Calculations on an O atom (bonded to 1 In, 1 Ga and 1 Zn at 1.79 to 2.09 Å) in a-InGaZnO4 (no defects, quench #1) with LAK on r²SCAN geometries (remark: such values missed their lab check; a learned potential made the glass) yield a C_Q(¹⁷O) of 4.58 MHz.